Calculated properties

| compound | space group | case | theory | remark | shortest F–Ti bond length, q = +2 [angstrom] |
|---|---|---|---|---|---|
| tetragonal TiBaO3 | P4mm, no. 99 | F_i | HSE06 hybrid DFT | the perfect host is probably unstable at 0 K; the guest may have taken a host atom's site | 2.10 |